Simulation summary

gold cluster (n = 4) on a bare alpha-phase Al₂O₃(0001) substrate (most favorable stacked or standing-up configuration) was studied in r2SCAN+rVV10, where its shortest Au-Au distance within the cluster equals 2.52 Å, its shortest distance to a surface O atom equals 2.18 Å, its net Bader charge on the cluster equals -0.27 e, its net Hirshfeld spin moment on the cluster equals 0.0 μB and its adhesion energy against the free cluster frozen in this shape (positive if bound) equals 3.36 eV.
a 3-atom Au cluster on Ag(111) (lowest flat-lying form) was studied in r2SCAN+rVV10, where its shortest Au-Au distance within the cluster equals 2.69 Å, its shortest distance to a surface Ag atom equals 2.70 Å, its net Bader charge on the cluster equals -0.67 e, its net Hirshfeld spin moment on the cluster equals 0.0 μB and its adhesion energy against the free cluster frozen in this shape (positive if bound) equals 6.18 eV.